First-principles data

low-density amorphous structure of InGaZnO4 at 5.24 grams per cubic centimetre, O atom (bonded to 2 In, 1 Ga and 1 Zn; 2.63 Å from the defect) at an O vacancy holding one H (charge +1; as H on metal; the missing O was bonded to 2 In and 2 Zn; nearest metals In at 2.0 Å, Zn at 2.2 Å, In at 2.2 Å, Zn at 2.3 Å and Ga at 3.4 Å) | r2SCAN (remark: not checked against measurements; a learned potential made the glass; without the cell's charged background, about 0.2 eV higher per unit of positive charge; with the core hole its sign may differ) | initial-state O 1s binding-energy shift (relative to its element's mean in the defect-free film): 0.23 eV | initial-state O 1s binding-energy shift (relative to the same atom without the defect): 0.36 eV
amorphous indium gallium zinc oxide with an atomic ratio of In:Ga:Zn = 5:1:3, O atom (bonded to 3 In and 1 Zn; 3.23 Å from the defect) at interstitial H (charge -1; as H on metal; nearest metals In at 1.8 Å, Zn at 1.9 Å, In at 2.7 Å, Zn at 2.8 Å and Zn at 3.6 Å) | r2SCAN (remark: not checked against measurements; a learned potential made the glass; usually not the lowest form at this charge; without the cell's charged background, about 0.2 eV higher per unit of positive charge; with the core hole its sign may differ) | initial-state O 1s binding-energy shift (relative to its element's mean in the defect-free film): -0.12 eV | initial-state O 1s binding-energy shift (relative to the same atom without the defect): -0.19 eV